Calculated properties

rhombohedral InNaSe2 in R-3m, No. 166 | hybrid DFT (HSE06) | calculated band gap: 1.84 eV
orthorhombic Rb3PO4 in Pnma, No. 62 | DFT (r2SCAN) | magnetic moment per atom: 0.00 μ_B/atom
monoclinic CuAgSiTe3 in Cc, No. 9, temperature: 600, bands: hse06, carriers: holes, doping: 19 | strained cells' stresses (r2SCAN+rVV10) | longitudinal elastic stiffness given to AMSET: 82 GPa
tetragonal InLa2O2 in I4/mmm, No. 139 | DFT (r2SCAN) | magnetic moment per atom: 0.00 μ_B/atom
monoclinic Ru4ThAs10P2 in C2/m, No. 12, temperature: 300 | hybrid DFT (HSE06) | τ_4ph⁻¹/τ_tot⁻¹ for heat-carrying phonons at T = 300 K (HSE06, Boltzmann equation): 9.1 % | phonon MFP at 50% of cumulative κL at 300 K from the HSE06 Boltzmann transport equation: 15.8 nm
trigonal Se3S in P3_121, No. 152 | r2SCAN+rVV10 | calculated density: 4.25 g/cc | energy above the lowest-energy combination of other phases: 27 meV atom⁻¹ | cohesive energy Ec: 2.77 eV atom⁻¹
tetragonal SnIn22ZnO32 in P-42m, No. 111 | r2SCAN+rVV10 | B0: 146 GPa
orthorhombic MnHg2Te3 in Imm2, No. 44 | r2SCAN with the gap of HSE06, with independent particles | k (film, λ = 248 nm): 1.27 | refractive index n of the film at 248 nm: 2.18